First-principles data

Ag5TlSe (P4/nmm) | r2SCAN | resistivity at 300 K of a square wire 8 nm wide in r2SCAN 28.2 μΩ cm
Y2Bi12O14(TeO3)4TeSe2 (Fmm2), (100) surface | r²SCAN+rVV10 | ionization energy 4.0 eV
MoRuP (Pnma) | r2SCAN | energy of formation -0.6 eV/atom
Ir3In3Ge4 (Im-3m), (111)-oriented surface | r2SCAN | surface energy 1.0 J/m2
Zn4PdO5 (P2/m) | r2SCAN | net moment 0.0 μB/atom
Tl2Ca2Pb2Mg3Ge4S16 (I-42d) | HSE06 | computed least direct gap 3.21 eV | density 4.23 g/cm³ | energy above competing phases 43 meV/atom
Li2IrF (P63/mmc) | r²SCAN+rVV10 | volume 10 Å³/atom
HfZrN2 (R-3m) | isotropic Eliashberg theory in r²SCAN | superconducting temperature by isotropic Eliashberg theory 12.6 K
Ni5O8 (P2/m) | r²SCAN+U, from the elastic constants | longitudinal sound speed of a polycrystal 5.48 km/s | shear sound speed of a polycrystal 3.32 km/s | Debye temperature from the elastic constants 455 K
CdZn3Se4 (Pmn21) | r²SCAN+rVV10 | shear modulus 24 GPa | Young's modulus 64 GPa
Mo2MnFeB3 (Cmcm) | r2SCAN | shear modulus 181 GPa | Young's modulus 438 GPa
Cu2Ag2Sn (P4/m) | r²SCAN+rVV10 | volume 16 Å³/atom
BaCaPCl (R3m) | r²SCAN+rVV10 | net moment 0.0 μB/atom
NaGaGeSi2As2 (R3m) | r²SCAN+rVV10 | volume 23 Å³/atom
Pb2CdS3 (P-3m1) | DD-RSH-CAM with spin-orbit coupling | computed excess of the least direct gap over the band gap by DD-RSH-CAM 0.00 eV
CdZnSeS (R3m) | r2SCAN | lattice thermal conductivity in its best direction at 300 K by the Boltzmann equation in r2SCAN 5.89 W/(m K)
Ti3Mo (Immm), (001)-oriented surface | r2SCAN | surface energy 2.2 J/m2
AcMg2Bi2 (P-3m1), (01-12)-oriented surface | r²SCAN+rVV10 | surface energy 0.5 J/m2
Ir8ZnAl7 (Pm-3m) | r2SCAN | shear modulus 141 GPa | Young's modulus 356 GPa
V2O5 (vanadium(V) oxide) (C2/m) | r²SCAN+U+rVV10 | shear modulus 40 GPa | Young's modulus 102 GPa
4H-gallium(III) nitride (P63mc) | r2SCAN | energy of formation -0.6 eV/atom
Li2MgSe2 (P-3m1) | r²SCAN+rVV10 | volume 18 Å³/atom
SrTe2 (P63/mmc) | HSE06+D3 | computed least direct gap 1.48 eV | density 4.62 g/cm³
BaGa(BO3)F2 (P63/m), temperature: 300 | Boltzmann equation in PET-MAD, on a structure that the potential relaxed and DFT didn't | mean lattice thermal conductivity at 300 K by the Boltzmann equation in a learned potential 2.46 W/(m K) | lattice thermal conductivity in its best direction at 300 K by the Boltzmann equation in a learned potential 2.53 W/(m K) | lattice thermal conductivity in its worst direction at 300 K by the Boltzmann equation in a learned potential 2.42 W/(m K) | ratio of the best direction's lattice thermal conductivity to the worst's at 300 K by the Boltzmann equation in a learned potential 1.04 | mean lattice thermal conductivity with one isotope of each element at 300 K by the Boltzmann equation in a learned potential 2.50 W/(m K) | mean width of the phonons, as a share of their frequency, at 300 K by the Boltzmann equation in a learned potential 2.60 %